Calculated properties

Cd5HgS5Se (P3m1)
functional: Stillinger-Weber (force field)
frequency of the lowest Γ-point optical mode (negative values denote imaginary frequencies): 37.26 cm⁻¹

GeSi7 (Amm2), uniaxial strain ε = +1% along [001]
functional: Tersoff (force field)
frequency of the lowest Γ-point optical mode (negative values denote imaginary frequencies): 136.8 cm⁻¹

NiAs-type TiAs (P63/mmc), +1.6% biaxial strain in the (0001) plane, other dimensions held
functional: PET-MAD-S 1.6 (machine-learned potential)
frequency of the lowest Γ-point optical mode (negative values denote imaginary frequencies): 182.9 cm⁻¹

cesium rubidium bismuth fluoride (Cs2RbBiF6) (Fm-3m)
functional: PBE
frequency of the lowest Γ-point optical mode (negative values denote imaginary frequencies): -75.99 cm⁻¹

Ge3Si (R-3m), (0001) plane strained biaxially by +1%
functional: PET-MAD-S 1.6 (machine-learned potential)
frequency of the lowest Γ-point optical mode (negative values denote imaginary frequencies): 53.38 cm⁻¹

Nb2V3Mo3 (Pmm2)
functional: PET-OMat-S (machine-learned potential)
frequency of the lowest Γ-point optical mode (negative values denote imaginary frequencies): 90.76 cm⁻¹

L10 PtPd (P4/mmm), -1% biaxial strain in the (001) plane
functional: MACE-MPA-0 (machine-learned potential)
frequency of the lowest Γ-point optical mode (negative values denote imaginary frequencies): 124.5 cm⁻¹

CdCuSSe (Pmm2)
functional: MACE-MPA-0 (machine-learned potential)
frequency of the lowest Γ-point optical mode (negative values denote imaginary frequencies): 60.62 cm⁻¹